Computed values

[r2SCAN meta-GGA] Al_Zr point defect close to the interface of amorphous ZrO₂ on amorphous Al₂O₃, d = 2.7 Å from interface 1 into a-ZrO₂, local coordination 8 × O (remark: one site in one model; a metastable level in HSE06; includes a wider rearrangement of the stack; involves a charge at which the stack's own anions bond to each other; the same calculation in HSE06 missed its lab check): transition level above valence band of amorphous ZrO2 (+1/0) = 1.05 eV